Computed values

Crystal & Symmetry & System & Method & Result \\
\hline
V3OF5 & C2/m & at 600 K & r²SCAN+U & phononic part of the thermal conductivity for heat flow along the crystallographic a axis 5.1 W/(m·K); b-axis lattice thermal conductivity 4.0 W/(m·K); lattice thermal conductivity κl in the c direction 4.2 W/(m·K) \\
Cu4NiSi2S7 & P1 & at 300 K & r2SCAN meta-GGA & lattice thermal conductivity κL 5.2 W/(m·K); phonon thermal conductivity of the isotopically pure crystal 5.2 W/(m·K); lattice thermal conductivity of a polycrystal with 100 nm grains 2.2 W/(m·K); phonon thermal diffusivity Dph 2.5 mm²/s; heat capacity at constant volume (Cv) 2.08 MJ/(m³ K); anharmonic linewidth/frequency (heat-capacity-weighted, %) 2.6 \\
Mg30MnFeO32 & Pmmm & at 300 K & r²SCAN+U & phononic part of the thermal conductivity for heat flow along the crystallographic a axis 28 W/(m·K); b-axis lattice thermal conductivity 27 W/(m·K); lattice thermal conductivity κl in the c direction 26 W/(m·K) \\
AgSnO(AsO4) & C2/c & at 300 K & r2SCAN meta-GGA & lattice thermal conductivity κL 2.1 W/(m·K); phonon thermal conductivity of the isotopically pure crystal 2.1 W/(m·K); lattice thermal conductivity of a polycrystal with 100 nm grains 1.7 W/(m·K); phonon thermal diffusivity Dph 0.86 mm²/s; heat capacity at constant volume (Cv) 2.40 MJ/(m³ K); anharmonic linewidth/frequency (heat-capacity-weighted, %) 3.5 \\